We ran r2SCAN on CuZnSb [F-43m] and found that its plasma energy is 5.95 eV, its rms band velocity at the Fermi level is 9.95 ×10⁵ m/s and its resistivity–mean free path product (ρλ) is 14.2 ×10⁻¹⁶ Ω m².
We ran r2SCAN on TaNbW [No. 63] and found that its calculated band gap is 0.00 eV.
We ran r2SCAN on CaSbF$_5$ [No. 15] and found that its energy offset between the first and second valence bands is 0.08 eV.
When Sc$_5$Ni$_2$Te$_2$ [No. 62] is calculated with r2SCAN, the average atomic basin volume of scandium from Bader analysis is 13.2 Å³, the average atomic basin volume of nickel from Bader analysis is 23.7 Å³ and the average atomic basin volume of tellurium from Bader analysis is 37.5 Å³.
When PdPt$_2$Al$_2$ [No. 127] is calculated with r2SCAN, the ε$_1$ at 633 nm is -2.3 and the imaginary part of the dielectric function at 633 nm is 17.
We ran r2SCAN+rVV10 on BiIn$_2$AlSe$_6$ [No. 15] and found that its 3p orbital population per Al atom (occupied states) is 1.7, its 4p orbital population per Se atom (occupied states) is 4.5 and its band center ε_4p − E$_{VBM}$ of occupied Se states is -2.18 eV.
When Sn$_2$AsP [No. 166] is calculated with r2SCAN, the reflectivity (450 nm) is 71 %, the reflectivity (550 nm) is 73 %, the reflectivity (633 nm) is 67 % and the reflectivity (650 nm) is 66 %.
We ran r2SCAN on V$_2$Mn$_4$Al$_3$ [No. 164] and found that its largest sphere-integrated spin magnetic moment is 3.28 Bohr magnetons.
We ran r2SCAN on Ni2Ga2Si [P-3m1] and found that its reflectivity (450 nm) is 46 %, its reflectivity (550 nm) is 49 %, its reflectivity (633 nm) is 50 % and its reflectivity (650 nm) is 50 %.
When Rb$_2$HfCl$_4$F$_2$ [No. 12] is calculated with r2SCAN+rVV10 shifted to the HSE06 gap, the 589 nm refractive index for polarization 49° off the c-axis is 1.64, the refractive index at 589 nm in a direction 38° from the a axis is 1.73 and the real part of the refractive index for E ∥ b at 589 nm is 1.74.
When C16H20S2Si2 [P21/c] is calculated with r2SCAN+rVV10, the hole effective mass along the c axis is 8.5 m_0 and the hole effective mass along the b axis is 15 m_0.
We ran r2SCAN on TaVMn$_2$Ir$_2$Al$_2$ [No. 115] and found that its average atomic basin volume of tantalum from Bader analysis is 12.4 Å³, its average atomic basin volume of vanadium from Bader analysis is 9.2 Å³, its average atomic basin volume of manganese from Bader analysis is 13.3 Å³, its average atomic basin volume of iridium from Bader analysis is 24.4 Å³ and its average atomic basin volume of aluminum from Bader analysis is 5.0 Å³.
We ran r2SCAN on Sc$_8$CAs$_3$Te$_4$ [No. 166] and found that its plasma energy is 3.01 eV, its rms band velocity at the Fermi level is 4.14 ×10⁵ m/s, its resistivity–mean free path product (ρλ) is 23.3 ×10⁻¹⁶ Ω m², its minimum plasma energy ħω_p is 2.18 eV, its plasma frequency along the direction where it is highest is 3.35 eV and its ρλ along the most favorable axis is 19.0 ×10⁻¹⁶ Ω m².
We ran r2SCAN on VMoAs$_4$ [No. 8] and found that its volume is 16.6 Å³/atom.
When BaLa2TiN4 [Cmcm] is calculated with r2SCAN, the mean atoms-in-molecules (AIM) charge on Ba is 1.40 e, the mean atoms-in-molecules (AIM) charge on La is 1.84 e, the mean atoms-in-molecules (AIM) charge on Ti is 1.88 e and the mean atoms-in-molecules (AIM) charge on N is -1.74 e.
We ran r2SCAN on RbAm(NH$_2$)$_3$ [No. 15] and found that its volume is 13.0 Å³/atom.
We ran r2SCAN on Ni$_2$TiSn [No. 194] and found that its unscreened plasma energy of the conduction electrons is 3.00 eV, its minimum Drude plasma frequency over polarization directions is 2.24 eV, its lowest volume plasmon energy E$_p$ is 14.98 eV, its solar absorptance α$_s$ (opaque) is 46 %, its visible transmittance T$_{vis}$ at a film thickness of 10 nm is 17 % and its energy width ΔE of the hyperbolic window is 0.00 eV.
When Ti2PdPt [P4/mmm] is calculated with r2SCAN, the mean atoms-in-molecules (AIM) charge on Ti is 1.34 e, the mean atoms-in-molecules (AIM) charge on Pd is -1.06 e and the mean atoms-in-molecules (AIM) charge on Pt is -1.63 e.
We ran r2SCAN+U on LaAcCr$_2$O$_8$ [No. 119] and found that its energy above the convex hull is 24 meV atom⁻¹, its mass density is 5.32 g/cm^3 and its formation energy with SOC is -2.783 eV atom⁻¹.
When LiCrSnS$_4$ [No. 74] is calculated with r2SCAN, the volume is 19.8 Å³/atom.
We ran r2SCAN on LiEuAs [No. 62] and found that its mean atoms-in-molecules (AIM) charge on Li is 0.85 e, its mean atoms-in-molecules (AIM) charge on Eu is 1.27 e and its mean atoms-in-molecules (AIM) charge on As is -2.12 e.
When V$_3$O$_5$F [No. 2] is calculated with r2SCAN+U, the m$_e$* (14° from [111]) is 0.79 m_0, the m$_e$* (2° from [11$\bar{1}$]) is 2.4 m_0 and the m$_e$* (2° from [1$\bar{1}$0]) is 11 m_0.
We ran r2SCAN on VIrPt$_2$ [No. 40] and found that its shortest Pt–Pt distance is 2.67 Å and its distance between the nearest vanadium and iridium atoms is 2.67 Å.
We ran r2SCAN on NdMgPt [No. 189] and found that its average atomic basin volume of neodymium from Bader analysis is 21.2 Å³, its average atomic basin volume of magnesium from Bader analysis is 7.7 Å³ and its average atomic basin volume of platinum from Bader analysis is 38.9 Å³.